First-principles data

Compound & Space group & Case & Method & Remark & Result \\
\hline
monoclinic HfO2 & P21/c & As on Hf's site, net spin 0 μB at charge +1 and 1 μB at charge 0 & DFT-HSE06 & one charge is never the lowest (negative U); the host also self-traps holes; such energies were too low in their lab check & vertical emission energy if radiative (hole capture at charge 0) 0.78 eV; vertical photoionization energy (hole release from charge +1) 5.00 eV \\
Mn at the Σ3 (111)[1-10] symmetric tilt grain boundary (coherent twin) in fcc Rh & - & substituting for Rh, 1.33 solute atoms per nm² & r²SCAN + Landauer transport & this method missed its lab check on pure metals' clean boundaries; what a magnetic solute adds depends strongly on the functional; may not be converged & specific resistance added to the clean boundary's 0.0607 fΩ m²; specific resistance 0.134 fΩ m²; mean electron reflection probability 22.9 %; Landauer conductance per area 1.705 ×10¹⁵ S/m² \\
the aqueous cleavage of the Si-N bond of SiF-NH at a corner of the cage Si4(NH)6, whose other corners bear H (a cluster model of silicon nitride) by water (helped by H3PO4) & - & 3 further explicit waters, etchant at 1 mol/L, associative path & LC-ωPBE-D3(BJ)/SMD//B3LYP-D4 & this method missed its lab check; ωB97M-V's Si-N barriers are far below those from measured etch rates & Gibbs energy barrier at 25 °C (largest rise from the reactants or any minimum reached first) 13.5 kJ/mol; log10 of the Eyring rate per bond in s⁻¹ (25 °C, 1 mol/L of etchant) 10.4 \\
clean bixbyite In2O3(111) & - & reaction In* + Hdmae(g) → In(dmae)* + H* (on O) (dmae = 2-dimethylaminoethoxide) at a top In atom (originally bonded to 5 O), surface unit cell of 1.78 nm² & r²SCAN+rVV10 & not checked against measurements & reaction energy of the ligand's uptake -2.48 eV \\
amorphous oxide of In and Ga in the atomic ratio 1:1 & - & Ga atom (bonded to 4 O; 3.86 Å from the defect) at an O vacancy holding one H (charge -1; as H on metal; the missing O was bonded to 3 In and 1 Ga; nearest metals In at 2.0 Å, Ga at 2.1 Å, In at 2.2 Å, In at 2.4 Å and Ga at 3.2 Å) & DFT-r2SCAN & not checked against measurements; a learned potential made the glass; it may ionize in a larger cell; metals trap two of the electrons, and in HSE06 such forms are almost never as stable as charge +1; without the cell's charged background, about 0.2 eV higher per unit of positive charge; with the core hole its sign may differ & initial-state Ga 1s binding-energy shift (relative to its element's mean in the defect-free film) -0.27 eV; initial-state Ga 1s binding-energy shift (relative to the same atom without the defect) -0.03 eV \\
the gas-phase dissociative ionization e⁻ + HNMe2 → NMe2⁺ + H + 2 e⁻ & - & parent molecule: dimethylamine & PBE0-D3(BJ)//ωB97X-D3(BJ) & a ground state's spin is unsure; the ion is taken intact, though it has a lower isomer & thermochemical threshold energy at 0 K 12.46 eV \\
fcc Cu(111) / 11 atomic planes of Ta-terminated WC-type TaN(0001) / fcc Cu(111) junction & - & stack listed bottom to top, 4:3:4 surface unit cells, maximum strain 0.4%, twist between close-packed rows of successive crystals 30° then 30°, leads aligned & DFT-PBEsol & the same calculation in r2SCAN missed its lab check; an idealized interface & work of adhesion (between the TaN and the upper Cu) 4.03 J/m² \\
beta-Si3N4 & - & substitutional Ti on the Si site, charge -2, spin 1, about Cs symmetry, nucleus: Si with 4 N at 1.64 to 1.77 Å, 2.97 Å from the atom with the most spin, mean of 2 alike & PBEsol on HSE06 geometries & - & net spin on the atom (in its Voronoi cell) 0.054 electrons \\